Relaxed structures from a DFT study of the reaction Ga-O + CH3OH → Ga-OCH3 + H-O of one molecule with one Ga-O bond in amorphous InGaZnO4

They can include metastable forms, forms that only their symmetry keeps from distorting, and reference structures, such as a clean host or a free molecule. Many lattices were held, and may come from another functional. Learned potentials proposed many of the starting structures, and made any amorphous part.

A cell of the film with the gas or its products, at a minimum along the reaction's path (1 C, 15 Ga, 4 H, 15 In, 61 O and 15 Zn atoms), relaxed in r2SCAN+rVV10:
111
Lattice="11.1948 -0.2622 -0.1347 -0.2633 10.8024 -0.077 -0.1299 -0.0784 10.6733" pbc="T T T"
O -0.077 9.852 0.034
O 1.186 4.144 0.078
O 5.015 0.673 0.186
O 10.267 1.902 0.226
O 7.894 10.232 0.207
O 7.197 2.772 0.411
O 3.891 3.145 0.427
O 3.794 6.464 0.476
Zn 8.502 1.293 0.799
Zn 8.323 6.38 0.844
Ga 3.254 8.225 0.804
Zn 6.361 9.1 0.836
Zn 2.767 4.854 0.949
Ga 5.561 6.14 0.879
Ga 0.163 7.705 0.927
Zn 0.299 0.852 1.05
O 9.515 7.98 1.119
In 10.604 4.023 1.151
In 3.381 1.222 1.471
O 6.768 7.315 1.827
O 1.717 8.221 1.815
O 4.666 8.883 1.77
O 5.655 4.662 1.905
H 9.327 8.631 1.887
O 8.657 4.852 2.018
Ga 7.28 3.571 2.147
O -0.068 6.258 2.162
O 8.636 2.062 2.645
H 7.669 0.148 2.663
O 0.683 0.83 2.873
O 2.667 5.012 2.925
O 9.104 9.777 2.914
O 3.026 10.61 2.914
H 7.079 9.25 2.961
O 0.023 3.571 3.114
C 7.74 10.094 3.172
O 3.283 2.463 3.323
Zn 10.397 1.52 3.425
O 6.209 2.734 3.473
In 1.581 6.825 3.488
Ga 4.289 9.2 3.564
Zn 1.226 10.131 3.613
Ga 1.736 3.52 3.69
In 4.701 4.217 3.738
Zn 9.811 5.502 3.659
Ga 6.89 7.092 3.677
O 8.686 7.173 4.141
H 7.609 10.362 4.223
O 0.291 8.587 4.306
O 3.085 8.006 4.446
Ga 9.699 8.717 4.351
Ga 3.834 1.062 4.543
O 6.246 5.579 4.469
O 5.256 -0.113 4.578
O 5.712 8.213 4.584
In 7.826 2.244 4.697
O 8.915 4.248 4.914
O 0.524 5.903 5.067
O 9.895 1.656 5.327
O 2.304 0.134 5.418
O 1.265 3.203 5.475
O 3.668 4.922 5.494
Zn 10.479 3.49 5.749
O 9.488 9.63 5.914
In 4.279 6.984 5.979
O 7.634 0.644 6.122
O 4.052 2.11 6.052
In 7.45 5.191 6.114
Zn 0.479 7.627 6.14
In 6.015 9.824 6.112
O 6.644 3.197 6.291
Ga 2.545 9.732 6.643
In 1.731 4.928 6.658
In 2.087 1.812 6.849
O 9.98 7.007 6.826
Ga 9.571 0.556 6.866
O 4.186 8.981 6.977
In 4.709 3.851 7.12
O 2.375 6.79 7.176
O 7.125 8.406 7.198
O 5.505 5.886 7.291
Ga 8.987 8.452 7.348
O 1.026 9.047 7.473
Ga 6.969 1.845 7.573
O -0.146 4.44 7.68
O 0.243 1.325 7.946
O 8.775 1.956 8.041
O 2.738 3.539 8.043
O 8.044 5.28 8.011
O 2.956 0.276 8.124
O 6.116 0.261 8.149
O 9.114 10.07 8.407
In 9.989 5.855 8.582
Zn 6.617 6.952 8.613
O 5.863 2.989 8.771
Zn 1.796 7.563 8.794
Zn 7.131 9.865 8.883
In 10.483 2.699 9.001
In 4.278 10.07 9.101
In 0.879 10.498 9.067
O 8.746 7.616 9.247
Zn 7.495 4.128 9.519
O 5.737 8.607 9.666
Zn 2.259 2.884 9.787
O 0.346 6.988 9.907
O 2.646 8.963 9.9
O 9.455 4.366 10.029
Ga 9.224 9.138 10.194
O 6.699 5.803 10.263
Ga 5.351 2.35 10.44
O 1.799 1.132 10.619

A cell of the film after the reaction (1 C, 15 Ga, 4 H, 15 In, 61 O and 15 Zn atoms), relaxed in r2SCAN+rVV10:
111
Lattice="11.1948 -0.2622 -0.1347 -0.2633 10.8024 -0.077 -0.1299 -0.0784 10.6733" pbc="T T T"
O -0.066 9.811 0.014
O 1.179 4.131 0.096
O 4.999 0.646 0.152
O 10.276 1.865 0.207
O 7.885 10.221 0.236
O 7.173 2.752 0.393
O 3.883 3.125 0.418
O 3.738 6.472 0.496
Zn 8.287 6.442 0.645
Zn 8.505 1.294 0.792
Ga 3.227 8.236 0.836
Zn 6.328 9.093 0.827
Ga 5.509 6.122 0.863
Zn 0.303 0.81 1.01
Zn 2.748 4.846 0.965
Ga 0.147 7.725 0.995
In 10.585 3.994 1.164
O 9.583 8.101 1.314
In 3.361 1.21 1.445
O 6.762 7.297 1.762
O 4.657 8.843 1.805
O 5.609 4.654 1.903
O 8.592 4.929 1.898
O 1.71 8.221 1.882
H 9.436 8.846 1.97
Ga 7.253 3.603 2.101
O -0.092 6.246 2.22
O 8.664 2.148 2.603
H 7.549 0.238 2.682
O 0.699 0.801 2.834
H 7.147 9.283 2.848
O 2.665 5.027 2.947
O 3.048 10.609 2.897
O 9.084 10.047 2.988
O 0.05 3.553 3.118
C 7.677 10.187 3.163
O 3.293 2.459 3.308
Zn 10.403 1.497 3.383
O 6.226 2.733 3.451
Zn 9.633 5.625 3.497
In 1.574 6.812 3.544
Ga 6.863 7.108 3.621
Ga 4.276 9.19 3.593
Zn 1.251 10.107 3.578
Ga 1.76 3.517 3.7
In 4.721 4.211 3.751
O 8.646 7.305 4.13
H 7.45 10.369 4.212
O 0.238 8.604 4.287
Ga 9.678 8.837 4.294
O 6.317 5.563 4.413
Ga 3.842 1.061 4.525
O 5.249 -0.128 4.597
O 3.029 8.073 4.555
O 5.691 8.193 4.579
In 7.863 2.31 4.665
O 8.955 4.367 4.852
O 0.638 5.956 5.218
O 9.908 1.764 5.287
O 2.303 0.125 5.391
O 1.304 3.233 5.493
O 3.711 4.92 5.494
Zn 10.552 3.633 5.644
O 9.55 9.705 5.908
O 4.078 2.1 6.037
In 4.294 6.972 6.027
O 7.664 0.643 6.074
In 7.479 5.232 6.113
Zn 0.363 7.655 6.128
In 6.027 9.82 6.122
O 6.705 3.204 6.277
Ga 2.56 9.664 6.561
Ga 9.618 0.641 6.786
In 2.102 1.785 6.832
In 1.788 4.929 6.751
O 9.922 7.029 6.922
O 4.214 8.974 6.983
In 4.743 3.838 7.108
O 5.594 5.86 7.239
O 7.142 8.369 7.202
Ga 8.971 8.518 7.247
O 2.647 6.633 7.436
O 1.085 8.927 7.434
Ga 6.987 1.82 7.537
O -0.138 4.445 7.687
O 0.22 1.27 7.899
O 8.086 5.222 8.015
O 2.927 0.21 8.073
O 6.138 0.23 8.123
O 8.785 1.852 8.066
O 2.768 3.468 8.051
O 9.123 9.893 8.5
Zn 6.595 6.931 8.634
O 5.867 2.934 8.735
In 9.985 5.837 8.65
Zn 1.833 7.495 8.864
Zn 7.144 9.885 8.933
In 10.488 2.676 8.982
In 0.872 10.428 9.029
In 4.262 10.044 9.065
Zn 7.48 4.098 9.508
O 8.646 7.392 9.632
O 5.735 8.604 9.651
Zn 2.242 2.869 9.793
O 2.63 8.972 9.929
O 9.454 4.288 10.028
O 0.337 6.989 9.97
O 6.526 5.693 10.184
Ga 9.209 9.057 10.267
Ga 5.334 2.325 10.411
O 1.795 1.099 10.571

A cell of the film after the reaction (1 C, 15 Ga, 4 H, 15 In, 61 O and 15 Zn atoms), relaxed in r2SCAN+rVV10:
111
Lattice="11.1948 -0.2622 -0.1347 -0.2633 10.8024 -0.077 -0.1299 -0.0784 10.6733" pbc="T T T"
H 8.016 7.875 -0.152
O 5.139 0.58 0.033
O -0.138 10.113 0.044
O 1.245 3.922 0.09
O 10.222 1.782 0.209
O 7.838 10.187 0.219
O 7.206 2.773 0.324
O 3.966 3.057 0.347
O 3.827 6.294 0.405
Ga 3.39 8.099 0.482
Zn 8.402 1.283 0.788
Ga 5.625 6.047 0.789
Ga 0.273 7.417 0.772
Zn 6.251 9.106 0.752
Zn 0.588 1.075 0.939
Zn 2.8 4.742 0.929
Ga 9.527 9.588 0.86
In 10.597 3.871 1.036
O 9.838 7.829 1.172
In 3.512 1.105 1.319
O 1.854 7.95 1.565
O 6.778 7.282 1.707
O 4.6 8.827 1.668
Zn 8.652 6.508 1.773
O 5.688 4.63 1.888
O 8.717 4.659 1.993
O 0.022 6.026 2.038
Ga 7.239 3.516 2.11
O 8.519 1.967 2.589
O 9.47 10.21 2.597
O 2.918 10.52 2.731
O 0.96 1.254 2.82
O 2.6 4.823 2.897
O -0.124 3.564 3.128
Zn 10.283 1.335 3.235
O 3.405 2.368 3.184
In 1.628 6.763 3.335
O 6.171 2.677 3.432
Ga 4.101 9.15 3.401
Ga 1.648 3.121 3.469
Zn 1.139 10.271 3.5
In 4.673 4.155 3.643
Ga 6.787 7.117 3.627
Zn 10.164 5.025 3.651
O 8.642 7.274 3.71
Ga 9.64 8.831 3.812
O 0.25 8.617 3.961
O 5.418 8.086 4.332
O 4.978 10.621 4.253
Ga 3.885 1.042 4.432
O 6.372 5.505 4.369
O 2.87 8.111 4.527
In 7.81 2.134 4.596
O 9.02 4.089 4.908
O 0.577 5.967 5
O 9.925 1.478 5.181
O 2.335 0.118 5.269
O 1.347 3.087 5.343
O 3.762 4.847 5.413
O 9.534 9.497 5.524
Zn 10.558 3.204 5.709
In 4.216 6.921 5.827
Zn 0.223 7.765 5.806
In 5.952 9.816 5.888
O 7.629 0.519 5.951
O 4.166 1.988 5.991
In 7.546 5.087 6.018
O 7.246 8.115 6.068
O 6.716 3.099 6.219
Ga 2.556 9.574 6.383
In 1.794 4.857 6.466
H 6.729 7.455 6.579
Ga 9.643 0.359 6.651
In 2.177 1.727 6.779
O 9.928 6.892 6.753
O 4.257 8.921 6.843
Ga 8.918 8.381 6.946
In 4.793 3.776 7.016
O 5.645 5.952 7.066
O 1.045 8.881 7.217
O 2.655 6.524 7.263
Ga 7.004 1.691 7.467
O -0.002 4.198 7.56
O 0.316 1.238 7.83
O 2.945 0.095 7.929
O 2.831 3.473 7.913
O 8.217 4.995 7.886
O 8.796 1.657 7.974
O 9.341 9.874 8.013
O 6.342 -0.039 8.096
In 10.156 5.548 8.33
O 7.651 7.939 8.498
O 5.875 2.773 8.608
Zn 1.793 7.489 8.586
Zn 5.874 6.875 8.726
In 10.481 2.458 8.91
In 4.278 10.015 8.929
Zn 7.64 10.055 8.915
In 0.816 10.341 8.937
Zn 7.575 4.109 9.489
C 8.407 7.53 9.606
H 9.395 7.996 9.574
Zn 2.36 2.853 9.655
H 8.486 6.439 9.666
O 0.292 6.921 9.664
O 2.505 8.933 9.719
O 5.188 8.328 9.822
O 9.571 4.17 9.871
O 6.348 5.498 9.965
Ga 5.398 2.3 10.316
O 1.97 1.047 10.393

A cell of the film with the gas or its products, at a minimum along the reaction's path (1 C, 15 Ga, 4 H, 15 In, 61 O and 15 Zn atoms), relaxed in r2SCAN+rVV10:
111
Lattice="10.9419 -0.1545 -0.3054 -0.1543 10.8275 0.1585 -0.3011 0.157 10.7519" pbc="T T T"
Zn 6.761 0.335 0.1
Ga 8.396 6.575 0.112
O 7.585 9.502 0.124
In 7.666 3.073 0.338
O 1.793 9.264 0.297
In 5.469 5.474 0.383
O 0.178 3.984 0.589
Zn 5.786 8.545 0.663
O 1.726 6.233 0.824
In 10.123 0.908 0.892
O 7.562 5.059 0.855
Ga 3.043 10.748 0.881
O 3.184 2.091 1.069
O 4.868 10.384 1.201
O 4.367 7.051 1.307
In 0.266 8.173 1.476
O 6.535 1.715 1.645
Ga 4.895 2.626 1.623
O 8.956 7.346 1.698
O 10.07 9.766 1.727
O 9.146 2.659 1.788
O 4.821 4.38 2.231
O 6.578 8.663 2.51
Ga 8.463 9.148 2.488
In -0.04 4.032 2.612
In 2.881 6.042 2.604
O 2.375 10.605 2.608
O 0.379 1.928 3.032
In 2.465 1.73 3.102
Zn 7.879 2.128 3.137
O 1.514 7.624 3.108
O 8.064 -0.033 3.193
In 5.616 10.633 3.158
Ga 8.679 6.449 3.321
O 2.011 4.228 3.429
O 4.58 1.657 3.451
O 9.984 5.205 3.582
O 6.922 6.067 3.678
Ga 5.785 7.644 3.836
Zn 2.561 9.104 3.795
Ga 5.644 4.676 3.89
O 4.433 6.319 4.103
O 9.012 8.143 4.077
O 4.495 9.131 4.298
O 6.843 3.308 4.356
O 8.826 1.942 4.865
Zn 10.601 8.722 4.954
O 6.352 0.108 5.132
In -0.055 1.841 5.114
Ga 8.267 0.065 5.151
O 2.138 1.781 5.233
O 4.534 3.963 5.343
Zn 10.538 5.453 5.439
In 5.272 1.915 5.498
O 6.517 8.04 5.54
O 1.576 9.35 5.475
O 10.012 10.561 5.492
In 2.426 3.92 5.572
Ga 8.109 3.325 5.975
O 0.345 3.79 6.045
Zn 4.286 6.398 6.006
O 8.502 5.214 6.13
Ga 5.221 9.409 6.155
Ga 7.459 6.778 6.534
O -0.153 7.329 6.537
In 2.188 0.147 6.595
O 2.507 5.763 6.562
O 4.284 0.179 6.747
O 6.57 2.797 6.997
In 1.844 7.791 7.044
O 3.966 8.055 6.967
Zn 9.988 0.336 7.35
O 5.855 6.063 7.326
O 7.966 10.804 7.278
O 9.2 2.497 7.383
Zn 5.311 4.221 7.377
H 9.362 5.215 7.372
O 0.813 1.232 7.819
O 3.657 3.355 7.807
O 8.366 7.584 7.892
Zn 0.08 3.182 8.006
O 5.903 9.234 7.98
Zn 7.534 1.54 8.242
O 9.749 5.039 8.314
Zn 10.289 7.679 8.267
O 1.825 9.548 8.271
Zn 2.75 5.024 8.421
H 8.126 3.812 8.622
Ga 5.134 7.53 8.569
Ga 4.39 10.44 8.785
In 7.847 9.362 8.881
O 10.078 9.635 8.859
C 8.579 4.716 9.042
H 7.855 5.538 8.987
O 1.149 6.934 8.979
O 5.725 0.995 9.101
O 1.258 4.139 9.227
Zn 4.183 2.292 9.319
O 3.959 6.187 9.388
O 3.098 0.603 9.618
Ga 0.874 10.607 9.559
O 4.243 8.85 9.772
H 8.94 4.518 10.054
O 6.431 7.192 10.089
O 8.205 1.571 10.165
Ga 0.347 5.617 10.217
O 9.895 6.894 10.296
In 2.612 7.709 10.39
O 5.206 3.522 10.556
O 0.52 1.138 10.667
Zn 1.337 2.88 10.704

A cell of the film with the gas or its products, at a minimum along the reaction's path (1 C, 15 Ga, 4 H, 15 In, 61 O and 15 Zn atoms), relaxed in r2SCAN+rVV10:
111
Lattice="10.9419 -0.1545 -0.3054 -0.1543 10.8275 0.1585 -0.3011 0.157 10.7519" pbc="T T T"
Zn 6.774 0.311 0.095
Ga 8.222 6.571 0.247
O 1.859 9.294 0.22
O 7.572 9.468 0.16
In 7.609 3.083 0.277
In 5.362 5.427 0.337
O 0.192 3.818 0.591
Zn 5.688 8.516 0.656
In 10.126 1.128 0.824
O 1.689 6.075 0.766
Ga 3.065 10.766 0.834
O 7.408 5.028 0.872
O 3.188 1.962 1.103
O 4.295 7.022 1.249
O 4.838 10.355 1.218
O 6.516 1.688 1.614
Ga 4.875 2.585 1.638
O 8.943 7.364 1.706
O 9.984 9.975 1.723
O 9.089 2.765 1.767
In 0.66 8.924 1.896
O 4.765 4.345 2.217
Ga 8.421 9.149 2.386
In 2.882 5.983 2.539
O 6.546 8.643 2.482
In -0.036 4.115 2.599
O 2.219 10.454 2.569
O 0.344 1.972 3.033
In 2.401 1.63 3.103
Zn 7.868 2.129 3.094
O 1.68 7.649 3.135
O 8.027 -0.047 3.176
In 5.667 10.625 3.155
O 4.517 1.566 3.439
O 2.013 4.222 3.408
Ga 8.754 6.486 3.357
O 6.969 6.058 3.617
O 10.042 5.236 3.652
Ga 5.666 4.688 3.842
Ga 5.871 7.62 3.861
Zn 2.762 9.051 3.934
O 9.04 8.226 4.03
O 4.468 6.336 4.06
O 6.782 3.256 4.301
O 4.606 9.134 4.335
O 8.802 1.943 4.806
Zn 10.614 8.769 4.936
Ga 8.278 0.06 5.13
In -0.077 1.899 5.128
O 6.364 0.127 5.153
O 2.126 1.769 5.22
O 4.537 3.987 5.301
O 1.599 9.37 5.446
In 5.241 1.92 5.471
In 2.421 3.93 5.519
O 10.034 10.599 5.489
O 6.586 8.007 5.576
Zn 10.373 5.394 5.668
Ga 8.087 3.306 5.935
O 8.395 5.172 6.006
Zn 4.338 6.371 5.971
O 0.368 3.792 6.074
Ga 5.301 9.407 6.183
O 2.558 5.747 6.549
O -0.121 7.369 6.464
In 2.182 0.153 6.601
Ga 7.498 6.713 6.588
O 4.282 0.137 6.751
O 4 8.043 6.928
O 6.571 2.761 6.966
In 1.896 7.745 6.989
Zn 9.967 0.4 7.337
O 9.222 2.376 7.282
Zn 5.348 4.212 7.331
O 7.958 10.726 7.261
O 5.865 6.053 7.353
O 3.714 3.287 7.71
O 0.834 1.232 7.865
O 8.469 7.554 7.903
Zn 0.037 3.256 8.038
Zn 10.449 7.934 8.025
O 5.922 9.198 8.019
Zn 7.513 1.482 8.19
O 1.698 9.5 8.208
O 9.961 4.823 8.415
Zn 2.805 4.936 8.365
H 8.268 3.664 8.459
Ga 5.096 7.511 8.569
H 7.967 5.389 8.753
Ga 4.401 10.407 8.775
C 8.677 4.565 8.911
O 1.054 6.931 8.947
In 7.874 9.325 8.912
O 10.06 9.69 8.865
O 5.737 0.955 9.098
O 1.399 4.053 9.248
H 9.248 6.709 9.206
Zn 4.193 2.262 9.251
O 3.915 6.161 9.342
Ga 0.878 10.661 9.506
O 3.102 0.593 9.558
O 4.151 8.819 9.737
H 8.792 4.41 9.998
O 8.187 1.58 10.131
Ga 0.303 5.477 10.137
O 9.581 6.715 10.138
O 6.344 7.194 10.103
In 2.506 7.625 10.36
O 5.127 3.471 10.543
O 0.578 1.086 10.727
Zn 1.416 2.832 10.706

A cell of the film after the reaction (1 C, 15 Ga, 4 H, 15 In, 61 O and 15 Zn atoms), relaxed in r2SCAN+rVV10:
111
Lattice="10.9419 -0.1545 -0.3054 -0.1543 10.8275 0.1585 -0.3011 0.157 10.7519" pbc="T T T"
Zn 6.919 0.449 0.024
Ga 8.316 6.605 -0.018
H 10.617 7.089 -0.03
O 7.636 9.548 0.115
In 7.885 3.225 0.199
In 5.455 5.473 0.254
O 1.96 9.252 0.275
Ga 3.364 0.011 0.594
Zn 5.737 8.58 0.556
In 10.331 1.299 0.71
O 1.647 5.982 0.74
O 7.512 5.151 0.786
O 0.625 3.412 0.866
O 3.33 2.015 0.994
O 4.967 10.427 1.12
O 4.298 7.023 1.167
O 9.025 7.47 1.415
O 6.687 1.801 1.516
Ga 5.039 2.651 1.505
O 10.074 10.114 1.547
O 9.242 2.853 1.785
O 4.849 4.394 2.135
In 0.783 9.15 2.057
Ga 8.474 9.259 2.145
O 6.607 8.68 2.365
In 2.938 5.989 2.499
O 2.36 10.588 2.513
In 0.088 3.998 2.796
In 2.542 1.813 3.035
Zn 7.988 2.147 3.045
O 8.081 0.001 3.082
Ga 8.788 6.564 3.063
O 1.812 7.723 3.091
In 5.767 10.688 3.064
O 0.45 1.88 3.162
O 4.667 1.638 3.311
O 2.153 4.216 3.415
O 10.146 5.41 3.441
O 7.037 6.124 3.472
O 9.162 8.272 3.732
Ga 5.736 4.751 3.768
Ga 5.954 7.684 3.764
Zn 2.859 9.133 3.94
O 4.548 6.402 3.978
O 6.872 3.327 4.22
O 4.697 9.219 4.25
O 8.882 1.977 4.808
Zn 10.607 8.733 4.857
Ga 8.315 0.126 5.075
O 6.44 0.188 5.11
In 0.018 1.83 5.222
O 2.417 1.86 5.166
O 4.607 4.067 5.252
In 5.291 1.983 5.367
Zn 10.411 5.489 5.407
O 1.617 9.47 5.387
O 9.983 10.493 5.393
O 6.666 8.111 5.464
In 2.495 3.966 5.576
Ga 8.069 3.419 5.844
O 8.434 5.297 5.846
O 0.381 3.895 5.908
Zn 4.328 6.456 5.879
Ga 5.36 9.477 6.107
O 2.549 5.862 6.44
O -0.131 7.393 6.42
In 2.315 0.266 6.545
Ga 7.505 6.789 6.481
O 4.383 0.211 6.703
O 4.016 8.144 6.83
O 6.526 2.852 6.897
In 1.888 7.882 6.926
O 8.252 0.037 7.128
Zn 10.162 0.003 7.236
O 5.864 6.141 7.245
O 0.668 1.403 7.295
O 9.119 2.755 7.282
Zn 5.276 4.3 7.277
O 3.578 3.495 7.763
O 8.414 7.641 7.817
Zn -0.012 3.226 7.861
H 9.161 5.168 7.903
O 5.952 9.262 7.943
Zn 7.682 1.66 8.143
Zn 10.342 7.561 8.109
O 1.726 9.678 8.141
H 7.787 4.162 8.345
Zn 2.539 5.183 8.346
Ga 5.091 7.566 8.475
C 8.532 4.863 8.738
Ga 4.503 10.482 8.733
O 1.248 6.976 8.778
In 7.87 9.4 8.847
O 10.114 9.49 8.853
O 5.865 1.029 9.014
H 7.954 5.758 9.016
Zn 4.377 2.369 9.128
O 1.09 4.131 9.152
O 3.957 6.172 9.274
O 3.224 0.697 9.486
Ga 0.86 10.376 9.604
O 4.16 8.864 9.661
O 9.269 4.265 9.774
O 6.378 7.289 9.996
O 8.32 1.611 10.109
O 9.871 6.692 10.06
In 2.541 7.561 10.339
O 0.638 1.073 10.415
Zn 1.685 2.707 10.394
O 5.296 3.548 10.445
Ga 0.116 5.105 10.5

A cell of the film after the gas was taken out (15 Ga, 15 In, 60 O and 15 Zn atoms), relaxed in r2SCAN+rVV10:
105
Lattice="10.9419 -0.1545 -0.3054 -0.1543 10.8275 0.1585 -0.3011 0.157 10.7519" pbc="T T T"
Zn 6.782 0.436 0.171
In 7.781 3.119 0.297
O 7.589 9.583 0.303
In 5.471 5.468 0.37
O 1.803 9.147 0.466
O 7.598 5.087 0.602
Zn 5.732 8.53 0.711
O 0.45 3.479 0.819
In 10.31 1.197 0.862
O 1.475 6.155 0.926
Ga 3.123 10.763 0.905
O 9.307 7.154 1.025
O 3.24 2.036 1.105
O 4.264 7.006 1.301
O 4.919 10.371 1.252
O 6.61 1.794 1.647
Ga 4.952 2.643 1.612
O 10.098 9.989 1.551
O 9.171 2.793 1.885
In 0.26 8.309 1.869
O 4.845 4.397 2.233
Ga 8.434 9.433 2.218
O 6.649 8.693 2.522
O 2.391 10.607 2.628
In 2.923 6.022 2.66
Ga 8.738 6.469 2.736
In 0.045 4.008 2.788
In 2.5 1.75 3.148
O 8.027 0.056 3.237
O 0.395 1.893 3.209
Zn 7.946 2.174 3.221
In 5.67 10.658 3.217
O 7.026 6.115 3.348
O 1.678 7.644 3.251
O 4.639 1.645 3.446
O 10.025 5.363 3.445
O 9.374 8.154 3.377
O 2.096 4.225 3.471
Ga 5.72 4.745 3.869
Ga 5.999 7.66 3.904
Zn 2.681 9.177 3.915
O 4.6 6.372 4.13
O 6.856 3.359 4.376
O 4.611 9.141 4.37
Zn 10.562 8.667 4.822
O 8.811 1.984 5.087
O 6.361 0.147 5.261
Ga 8.231 0.147 5.281
In -0.058 1.799 5.269
O 2.311 1.848 5.27
O 4.524 4.038 5.343
Zn 10.257 5.493 5.416
O 9.869 10.391 5.427
In 5.218 1.973 5.496
O 1.56 9.447 5.521
In 2.394 3.97 5.638
O 6.701 8.08 5.621
O 0.269 3.895 5.969
O 8.331 5.34 5.991
Zn 4.238 6.468 6.001
Ga 7.992 3.478 6.076
O 10.652 7.238 6.221
Ga 5.253 9.434 6.227
O 2.462 5.862 6.53
In 2.222 0.272 6.69
Ga 7.417 6.748 6.738
O 4.29 0.187 6.842
O 6.438 2.811 7.021
In 1.767 7.886 7.048
O 3.937 8.129 6.996
O 8.288 0.06 7.298
O 0.486 1.383 7.327
Zn 5.201 4.269 7.374
O 5.752 6.113 7.39
Zn 10.064 10.544 7.42
O 8.939 3.101 7.668
Zn -0.135 3.237 7.928
O 3.527 3.437 7.852
O 5.918 9.25 8.062
Zn 10.216 7.239 8.246
Zn 7.673 1.702 8.279
O 8.2 7.451 8.281
O 1.522 9.698 8.272
Zn 2.543 5.146 8.421
Ga 5.032 7.553 8.635
O 1.218 6.929 8.911
Ga 4.458 10.477 8.862
O 9.992 9.301 8.978
In 7.809 9.448 9.031
O 5.839 1.012 9.137
O 1.107 4.07 9.205
Zn 4.305 2.342 9.255
O 3.886 6.149 9.429
O 9.637 5.718 9.513
O 3.195 0.658 9.65
O 4.108 8.866 9.79
Ga 0.679 10.246 9.827
O 6.303 7.27 10.137
O 8.316 1.605 10.222
Ga 8.126 6.544 10.258
O 0.531 1.049 10.458
Zn 1.604 2.65 10.468
Ga 0.239 5.194 10.493
In 2.517 7.573 10.462
O 5.216 3.522 10.561

A cell of the film with the gas or its products, at a minimum along the reaction's path (1 C, 15 Ga, 4 H, 15 In, 61 O and 15 Zn atoms), relaxed in r2SCAN+rVV10:
111
Lattice="10.9419 -0.1545 -0.3054 -0.1543 10.8275 0.1585 -0.3011 0.157 10.7519" pbc="T T T"
Ga 8.578 6.696 -0.082
O 4.601 3.459 -0.031
Zn 6.467 0.953 0.094
Zn 2.525 3.725 0.241
O 7.505 10.189 0.181
O 7.592 5.088 0.264
O -0.04 7.523 0.435
In 5.566 5.331 0.521
O 2.115 9.031 0.541
Zn 6.084 8.813 0.577
O -0.027 4.43 0.812
O 2.41 5.688 0.809
H 0.445 1.541 1.071
Ga 2.771 10.777 1.127
In 9.095 0.773 1.154
O 4.599 10.744 1.186
O 2.857 2.185 1.427
O 4.902 7.195 1.449
O 8.658 7.419 1.608
O 6.381 1.916 1.79
Ga 4.67 2.639 1.809
O 9.089 2.804 1.781
O 9.957 9.891 1.917
In 0.53 8.703 2.077
O 4.73 4.445 2.364
O 6.579 8.989 2.511
Ga 8.437 9.197 2.75
In -0.082 3.892 2.799
In 2.815 5.879 2.846
O 1.939 10.495 2.778
In 5.841 0.056 2.95
O 8.133 0.249 3.114
Zn 7.835 2.558 3.164
Ga 8.598 6.446 3.172
O 1.68 7.575 3.348
In 2.28 1.643 3.413
O 0.225 1.935 3.482
O 9.874 5.222 3.536
O 6.81 6.164 3.467
Ga 5.6 7.733 3.48
O 4.428 1.667 3.586
O 1.892 4.22 3.687
Ga 5.602 4.808 3.977
O 4.357 6.447 4.141
O 9.044 8.052 4.108
Zn 2.583 9.16 4.126
O 4.467 9.354 4.156
O 6.808 3.474 4.457
O 6.452 0.262 5.135
O 8.814 2.237 5.233
Zn 10.477 5.5 5.319
O 6.293 8.131 5.274
Zn 10.442 8.783 5.254
O 4.509 4.112 5.396
Ga 8.269 0.402 5.46
O 2.233 1.918 5.499
In -0.066 1.962 5.537
In 5.256 2.051 5.533
O 9.862 10.582 5.618
O 1.484 9.526 5.657
In 2.422 4.042 5.838
Zn 4.25 6.712 6.017
Ga 5.201 9.562 5.997
O 8.443 5.526 6.09
Ga 8.081 3.676 6.245
O 0.328 4.017 6.25
Ga 7.36 7.075 6.294
O 4.317 0.264 6.597
O -0.108 7.258 6.588
O 2.543 5.998 6.674
In 2.182 0.336 6.904
O 3.909 8.329 7.042
O 6.496 3.014 7.066
In 1.791 7.954 7.182
Zn 5.27 4.499 7.333
O 5.866 6.329 7.276
O 8.308 0.344 7.39
O 8.405 8.09 7.39
O 0.481 1.584 7.585
Zn 9.605 6.627 7.704
Zn 10.147 10.714 7.748
O 3.56 3.72 7.812
O 5.975 9.435 7.818
O 9.014 3.419 7.977
Zn 0.021 3.445 8.172
Zn 7.574 1.854 8.328
O 1.093 9.658 8.255
Zn 2.724 5.366 8.568
Ga 5.274 7.723 8.56
Ga 4.595 10.57 8.623
O 3.105 0.822 8.848
In 7.799 9.529 8.939
O 5.674 1.254 9.007
Zn 4.159 2.5 9.138
O 1.403 7.233 9.275
H 2.27 0.722 9.432
O 1.179 4.483 9.399
O 9.4 5.882 9.422
O 9.813 9.738 9.393
O 4.26 6.315 9.484
O 4.387 9.052 9.759
O 6.833 7.776 9.865
Ga 0.457 8.967 9.892
H 10.286 1.04 9.955
O 8.085 1.986 10.191
H 0.491 2.539 10.319
In 8.763 3.903 10.315
O 1.27 0.611 10.481
Ga 0.363 6.002 10.513
C 0.273 1.545 10.735
In 3.068 7.648 10.723
